First-principles data

1. YCd3 (space group Fm-3m): r²SCAN+rVV10 DOS within ~0.2 eV of E_F 0.297 states/eV per atom, average v_F 9.107 10⁵ m/s
2. monoclinic NiCo2PtSi4 (space group Pm), using the PtPd2NiSi4 cell parameters: DFT (PBE) DOS within ~0.2 eV of E_F 0.355 states/eV per atom